Simulation summary

GaAl5SbAs5 in Pmm2, +4.5% shear strain between [100] and [010] by DFT-PBEsol → hole mass (harmonic mean over directions) 0.206 m_e, energy relative to the unstrained cell 3.979 meV/atom, shear stress 1.187 GPa